Simulation summary

## aluminum(111)/bismuth selenide (0001) interface
r2SCAN+rVV10 results
remark: this method failed a lab check: work of separation
work of separation: 0.501 J/m²

## lead(111)/neodymium hexaboride (111) interface
r2SCAN+rVV10 results
work of separation: 0.919 J/m²
shortest distance across: 2.70 Å
contact potential: -0.203 eV

## Nb3Te4(10-10)/HgCdTe2(100) [zincblende (110)] interface
r2SCAN+rVV10 results
remark: this method failed a lab check: work of separation
work of separation: 0.748 J/m²

## Ir2Si(010)/copper(100) interface
r2SCAN+rVV10 results
work of separation: 4.18 J/m²
shortest distance across: 2.48 Å
contact potential: 0.687 eV